Formula, Symmetry, Case, Functional, Remark, Substitution energy [eV]
NbW2MoS8, P1, "Ta substituting for W (site 1 of 2), 1 in 6", DFT-PBEsol, doubtful: it includes the strain energy of another functional's geometry, -0.57
AcScO3, Imma, "Sr substitutional on Ac (Sr_Ac), 1 in 8", DFT-PBEsol, -, 3.45
Si6Ge5Sn, P-4m2, "Sb substitutional on Ge (Sb_Ge) (site 3 of 3), 1 in 20", DFT-PBEsol, -, 0.80
HgZnSeTe, P-4m2, "Au substitutional on Zn (Au_Zn) (next to 4 Se), 1 in 8", SevenNet-0 (machine-learned potential), -, 1.20
β-MoB2, R-3m, "Sc substitutional on Mo (Sc_Mo), 1 in 8", PET-OMat-S (machine-learned potential), -, -0.37
ScPt2Si2, P4/nmm, "Ti substitutional on Sc (Ti_Sc), 1 in 8", DFT-PBEsol, -, 1.12
Cs4HClBr2, P2/m, "I substitutional on Br (I_Br) (site 2 of 2), 1 in 8", DFT (LDA), doubtful: it includes the strain energy of another functional's geometry, 0.55
BaMgAu2Al2, P-3m1, "K substitutional on Ba (K_Ba), 1 in 9", DFT-PBEsol, -, 1.31
Nb2Ni9Cu, P4/mmm, "Au substituting for Cu, 1 in 4", r2SCAN+rVV10, -, 0.28
CaCuO2, P4/mmm, "Ga substitutional on Cu (Ga_Cu), 1 in 8", DFT-PBEsol, -, -1.77
Sr3ZnPtO6, R-3c, "Sb substitutional on Pt (Sb_Pt), 1 in 4", DFT-r2SCAN, doubtful, -0.63
K2Te3, Pnma, "Rb substituting for K, 1 in 24", DFT-HSE06, -, 0.00